DFT results

| Formula | Case | Functional | Remark | Result |
|---|---|---|---|---|
| the reaction H2O2* → OOH* + H* on Mo(110) precovered with 2.3 (EtCp) per nm² | 1.75 nm² cell | RPBE//rev-vdW-DF2 | an adsorbed state may be short-lived; only an estimate, as no saddle converged | activation barrier from the adsorbed reactant 0.33 eV |
| H-covered AlN(000$\bar{1}$) surface | reaction GaCl(g) + H* → GaHCl* (insertion in a surface bond) at a surface N atom, H on three of every four top atoms, 1.00 nm² cell | HSE06-D3(BJ)//r2SCAN+rVV10 | not checked against measurements | adsorption energy before reaction (negative if bound) -1.60 eV; reaction energy (from the separated reactants to the product) -1.05 eV |
| gas-phase reaction Ag(iPr-amd) + H2O → Ag(OH) + HiPr-amd | iPr-amd: N,N'-diisopropylacetamidinato | ωB97M-V//PBE0-D3(BJ) | not checked against measurements | Gibbs energy of reaction at 700 K and 1 bar 31 kJ/mol |
| clean C54-TiSi$_{2}$(001) | C atom (bonded to 3 H and Si; one of 3 alike) of intact adsorbed SiMe3(NMe2), at a coverage of 0.64/nm² | PBEsol ΔSCF on r2SCAN+rVV10 geometries | not checked against measurements; the thin slab distorts; the surface is metastable, as it has a lower form; a bond of the surface opens; the hole is probably overscreened in this small cell; a charge-transfer final state, so the main line may lie higher | core-level C 1s binding-energy shift (relative to C bonded to 3 H and Si in gaseous SiMe3(NMe2), after adding the adsorbate-free surface's work function) -0.41 eV |
| clean iridium (111) surface | ordered monolayer of the amine C18H39N (R-NH2 → RNH2*, R = octadecyl), molecular coverage 5.24 nm⁻², 1 per periodic cell | r2SCAN+rVV10 on rev-vdW-DF2 geometries | not checked against measurements; a thicker slab probably binds a little more strongly | reaction energy per molecule (from the uncoated surface and the gas, negative if favourable) -2.45 eV |
| Y/W co-substituted Pca2₁ HfO$_{2}$ (Y on 12.5% of cation sites, W on 6.25% of cation sites) | fully relaxed, single Hf$_{26}$Y$_{4}$W$_{2}$O$_{64}$ SQS | r²SCAN | not checked against measurements | Hill bulk modulus 185 GPa; Hill shear modulus 100 GPa |
| diffusion of the interstitial N along the coincidence interface of tetragonal MoSi2(110) with Ti(0001) | heterointerface cell of 4:9 surface cells at 0.1°, Ti lattice strained to fit by 2.8% and 2.5% | r²SCAN | this method missed its lab check; an idealized interface; the defect probably lies lower away from the interface | migration barrier (along [-111]) 1.34 eV; migration barrier (in the plane, perpendicular to [-111]) 1.34 eV; migration barrier in the easiest direction minus the bulk's 0.38 eV; migration barrier in the easiest direction minus the bulk's, plus the segregation energy -5.35 eV |
| zinc-blende SiGe | Si-site Re (Re$_\text{Si}$), ordered alloy, ground-state structure in each charge state | DD-r2SCAN | not checked against measurements | isotropic principal value of the elastic dipole (positive if it expands the crystal) (charge -1, Fermi level at the valence band top) 1.6 eV |
| hexagonal lanthanum sesquioxide | La-site Zr (Zr$_\text{La}$), charge 0, spin 1/2, about Cs symmetry, nucleus: La with 7 O at 2.37 to 2.78 Å, 3.53 Å from the atom with the most spin, mean of 2 alike | PBEsol on HSE06 geometries | this charge is never the stable one | net spin on the atom (in its Voronoi cell) 0.030 electrons |
| the reaction BH2OC(CF3)(CHC(CF3)(O))* → BHOC(CF3)(CHC(CF3)(O))* + H* on Ru(0001) | - | harmonic transition-state theory on r2SCAN+rVV10//rev-vdW-DF2 | the same calculation in rev-vdW-DF2 missed its lab check on barriers; a lower, chelated state may have been missed; DFT didn't follow the whole path | log10 of the forward rate constant in s⁻¹ (200 °C) 11.7; log10 of the forward rate constant in s⁻¹ (300 °C) 11.9; log10 of the forward rate constant in s⁻¹ (400 °C) 12.0 |
| germanium | H-Bi pair (H$_\text{i}$–Bi$_\text{Ge}$), at the measured lattice, charge 0, C3v symmetry, local vibrational mode: the 2nd highest of 2, a bend or wag of H across its bond to Ge, 2-fold degenerate | r²SCAN | the cell may be too small | isotope shift of the harmonic wavenumber (D in place of the defect's H) -216.4 cm-1; harmonic H/D wavenumber ratio (D in place of the defect's H) 1.410 |
| amorphous In-Zn oxide (In:Zn = 1:1) | In atom (bonded to 6 O at 2.13 to 2.32 Å), defect-free, quenched sample 6 | r2SCAN with semicore states | such values missed their lab check, which had only other elements; a learned potential made the glass | quadrupole coupling C_Q of ¹¹⁵In 245 MHz |
| otherwise H-covered Ge(001) with a (2×1) reconstruction | reaction SiHCl3(g) → SiCl3* + H* (dissociative adsorption; SiCl3 goes to the Sn atom and H to the Ge atom) at the two atoms of one dimer (bare Ge and bare Sn), periodic surface cell, 2.56 nm² | r2SCAN+rVV10 | - | zero-point correction to the activation barrier (from the adsorbed state) -0.06 eV; zero-point correction to the transition-state energy (relative to the separated reactants) -0.06 eV; zero-point correction to the adsorption energy before reaction 0.01 eV; zero-point correction to the reaction energy (from the separated reactants to the product) -0.01 eV |
| a-In-Zn-O (cation ratio In:Zn = 1:2) | O atom (neighbours Zn at 1.92 Å (which has 3 O), Zn at 1.96 Å (4 O), Zn at 2.03 Å (4 O), Zn at 2.06 Å (5 O); 2.75 Å from the defect) at an O vacancy (charge +2; the missing O was bonded to 1 In and 3 Zn; nearest metals In at 2.3 Å, Zn at 2.4 Å, Zn at 2.5 Å, Zn at 2.7 Å and Zn at 3.3 Å), broadening = 1 eV, energy calibrated to expt. ZnO peak | LAK with a full core hole on r2SCAN geometries | such values missed their lab check; a learned potential made the glass | onset of the O K-edge absorption (where the cross-section reaches 0.25 Mb) 531.87 eV; centroid of the O K-edge absorption (over 528 to 548 eV) 538.47 eV; peak energy of the O K-edge absorption (1st of 2 peaks) 533.9 eV; peak energy of the O K-edge absorption (2nd of 2 peaks) 540.4 eV |
| amorphous HfO2 on amorphous InGa3Zn2O8 | O atom (bonded to 1 Ga at 1.96 Å, 1 Hf at 2.02 Å and 2 Zn at 2.11 to 2.14 Å; 5.0 Å from the defect's centre; 0.3 Å into the amorphous InGa3Zn2O8 from the interface) at an O vacancy (charge +2; 1.1 Å into the amorphous HfO2 from the interface) in a stack | HSE06 ΔSCF | atoms' shifts narrowly missed their lab check; one small model of the interface; includes a wider rearrangement of the stack | core-level O 1s binding-energy shift (relative to the mean line inside the amorphous InGa3Zn2O8 without the defect) 0.63 eV |
| a-In-Zn-O (cation ratio In:Zn = 1:3) | O atom (bonded to 2 In and 2 Zn; 3.76 Å from the defect) at interstitial H (charge +1; as a hydroxyl; nearest metals Zn at 2.3 Å, Zn at 2.4 Å, In at 2.6 Å, In at 2.8 Å and In at 2.9 Å) | r²SCAN | not checked against measurements; a learned potential made the glass; without the cell's charged background, about 0.2 eV higher per unit of positive charge; with the core hole its sign may differ | initial-state O 1s binding-energy shift (relative to its element's mean in the defect-free film) 0.22 eV; initial-state O 1s binding-energy shift (relative to the same atom without the defect) 0.04 eV |